Simulation summary

Ag₂AlCdGaS₈Zn₃ (No. 1) by GGA-PBEsol -> harmonic average of the effective mass of holes over crystal directions 0.503 m_e, Voigt–Reuss–Hill shear modulus 25.42 GPa, Hill-averaged Young's modulus 68.31 GPa, highest Γ-point phonon frequency of the simulation cell 435.0 1/cm, E_mix (ref. Ag₂CdZn₃Ga₂S₈ and Ag₂CdZn₃Al₂S₈, both P1) 0.318 meV/atom, Voigt-Reuss-Hill Poisson ratio ν_VRH 0.344
Al₂GaPSb₂ (No. 44) by GGA-PBEsol -> harmonic average of the effective mass of holes over crystal directions 0.157 m_e, Voigt–Reuss–Hill shear modulus 34.09 GPa, Hill-averaged Young's modulus 86.19 GPa, Voigt-Reuss-Hill Poisson ratio ν_VRH 0.264, estimated Vickers hardness (empirical correlation) 5.147 GPa
AgGaP₂S₂Se₄ (No. 5) by r2SCAN+D3(BJ) (remark: doubtful) -> harmonic average of the effective mass of holes over crystal directions 1.012 m_e
Co4P4Se3S (R3) by GGA-PBEsol -> harmonic average of the effective mass of holes over crystal directions 0.424 m_e, Voigt–Reuss–Hill shear modulus 123.6 GPa, Hill-averaged Young's modulus 296.3 GPa, highest Γ-point phonon frequency of the simulation cell 420.5 1/cm, E_mix (ref. CoPS and CoPSe, both P213) 11.52 meV/atom, Voigt-Reuss-Hill Poisson ratio ν_VRH 0.199